Calculated properties

* Ca2HfZr3Ir4 (C222): r2SCAN+SOC mean density of states in a window of roughly ±0.4 eV centred on E_F 0.601 states/eV per atom, enthalpy of mixing ΔH_mix from the I4/mmm end members CaHf₂Ir₂ and CaZr₂Ir₂ 0.880 meV per atom
* PtTe (Cmcm): r²SCAN mean density of states in a window of roughly ±0.4 eV centred on E_F 0.525 states/eV per atom, highest Γ-point phonon frequency of the simulation cell 156.5 1/cm
* Ca₃Ag₂Zn (P2/m): BEEF-vdW mean density of states in a window of roughly ±0.4 eV centred on E_F 0.716 states/eV per atom
* Pd9Ag2Au (P-3m1): WC mean density of states in a window of roughly ±0.4 eV centred on E_F 1.130 states/eV per atom
* TiIr (Cmmm): r²SCAN mean density of states in a window of roughly ±0.4 eV centred on E_F 0.660 states/eV per atom, polarization-averaged intraband plasma energy 4.293 eV, direction-averaged ρλ 11.57 10⁻¹⁶ Ω m²
* HfTiS₂Se₂ (P-3m1): r2SCAN+D3(BJ) mean density of states in a window of roughly ±0.4 eV centred on E_F 0.299 states/eV per atom
* B₇NSb₆ (I-4m2): GGA-PBEsol mean density of states in a window of roughly ±0.4 eV centred on E_F 0.086 states/eV per atom
* RhCo₂Al₃ (P4/mmm): r2SCAN+rVV10 mean density of states in a window of roughly ±0.4 eV centred on E_F 0.306 states/eV per atom, spin polarization near the Fermi level 39.04 %, largest atomic spin magnetic moment 0.432 μB